First-principles data

At the HSE06, intrinsic part, bands filled at 300 K level, SrAuSb in P6₃/mmc, #194 shows a HSE06 SHC of 116 ħ/e S/cm and a HSE06 intrinsic SHC for a spin current polarized along its flow direction of 158 ħ/e S/cm.
According to HSE06, intrinsic part, bands filled at 300 K, Ca₂Pd₂Sn in Fdd2, #43 has a HSE06 SHC of 29 ħ/e S/cm and a HSE06 intrinsic SHC for a spin current polarized along its flow direction of 68 ħ/e S/cm.
At the HSE06, intrinsic part, bands filled at 300 K level, YPt₃H₃ in P6₃/mmc, #194 shows a HSE06 SHC of 345 ħ/e S/cm and a HSE06 intrinsic SHC for a spin current polarized along its flow direction of 159 ħ/e S/cm.
At the HSE06, intrinsic part, bands filled at 300 K level, Mg₂IrPt₂Zn in P3m1, #156 shows a HSE06 SHC of 233 ħ/e S/cm and a HSE06 intrinsic SHC for a spin current polarized along its flow direction of 140 ħ/e S/cm.